DFT results

Al2Sc [No. 227], freestanding 0.36 nm (110) film, 3-layer slab, Al-terminated on both sides by PBEsol on rescaled r2SCAN geometries -> maximum atomic magnetic moment 0.12 μ_B, algebraically smallest magnetic moment on any atom (largest moment defined as positive) 0.00 μ_B, net magnetic moment per 8-atom cell (sum of atomic moments) 0.24 μ_B
BAs [F-43m], cleavage on the (111) plane, cut between atomic planes 2.07 Å apart, with B outermost on one side and As on the other by DFT (r2SCAN) (remark: may depend on the slab's thickness) -> largest magnetic moment on any atom after complete rigid separation 0.33 μ_B